With r2SCAN meta-GGA, we obtain for Mg2Pb (Pnma) a lead 6s density of states at the Fermi energy per eV per lead atom of 0.013 and a lead 6p density of states at the Fermi energy per eV per lead atom of 0.40.
Calculations on tetragonal RhPdIn2 (P4/mmm, No. 123) with r2SCAN meta-GGA yield a rhodium 4d density of states at the Fermi energy per eV per rhodium atom of 0.89, a palladium 4d density of states at the Fermi energy per eV per palladium atom of 0.25, an indium 5s density of states at the Fermi energy per eV per indium atom of 0.047 and an indium 5p density of states at the Fermi energy per eV per indium atom of 0.29.